First-principles data

alpha-TeO2 in P41212, -3% biaxial strain in the (100) plane | DFT (PBEsol) | direction-averaged hole mass m$_{h}$ (harmonic mean) 1.549 m0 | ΔE vs. the undeformed cell 7.583 meV/atom | direction-averaged in-plane stress σ$_{ip}$ (positive for tension) -2.751 GPa